Be2SeS (P63mc) | HSE06 with spin-orbit coupling where it matters, averaged at 300 K, over all directions | mean hole mass in HSE06: 0.57 mₑ
monoclinic AlZn₂SbTe₂ (Cc, no. 9), carriers: holes | HSE06 with spin-orbit coupling where it matters, averaged at 300 K, over all directions | mean hole mass in HSE06: 0.46 mₑ
triclinic Be₄Zn₂CdMgTe₈ (P1, no. 1) | HSE06 with spin-orbit coupling where it matters, averaged at 300 K, over all directions | mean hole mass in HSE06: 0.49 mₑ
antiperovskite Ca₃PN (Pnma, no. 62), carriers: holes | HSE06 with spin-orbit coupling where it matters, averaged at 300 K, over all directions | mean hole mass in HSE06: 0.79 mₑ
monoclinic AlBeAgTe₃ (Cc, no. 9), carriers: holes | HSE06 with spin-orbit coupling where it matters, averaged at 300 K, over all directions | mean hole mass in HSE06: 0.50 mₑ
SrCa2Pb4S7 (P1) | HSE06 with spin-orbit coupling where it matters, averaged at 300 K, over all directions | mean hole mass in HSE06: 0.57 mₑ
diamond cubic Si (Fd-3m, no. 227) | HSE06 with spin-orbit coupling where it matters, averaged at 300 K | mean hole mass in HSE06: 0.37 mₑ [experiment: hole mass = 0.56 m_e (averaged mass)]
ZnBeS2 (I-42d) | HSE06 with spin-orbit coupling where it matters, averaged at 300 K, over all directions | mean hole mass in HSE06: 0.85 mₑ
tetragonal AlGaSb₂ (P-4m2, no. 115) | HSE06 with spin-orbit coupling where it matters, averaged at 300 K, over all directions | mean hole mass in HSE06: 0.32 mₑ
rhombohedral MgCaSbCl (R-3m, no. 166) | HSE06 with spin-orbit coupling where it matters, averaged at 300 K, over all directions | mean hole mass in HSE06: 0.47 mₑ
monoclinic Al₂ZnMgGeTe₃ (P2₁, no. 4), carriers: holes | HSE06 with spin-orbit coupling where it matters, averaged at 300 K, over all directions | mean hole mass in HSE06: 0.45 mₑ
monoclinic Be₆Zn₄Ge₃Si₇N₂₀ (Pm, no. 6), carriers: holes | HSE06 with spin-orbit coupling where it matters, averaged at 300 K | mean hole mass in HSE06: 1.25 mₑ